Computed values

r²SCAN+rVV10 on rescaled rev-vdW-DF2 geometries run on subsurface interstitial B under the Al-terminated NiAl(100) surface, 1.5 B atoms/nm², most stable site 2.15 to 4.3 Å deep (remark: the same calculation in rev-vdW-DF2 missed its lab check on pure metals; run without spin, though it may be magnetic) finished: energy relative to adsorbed B = 2.92 eV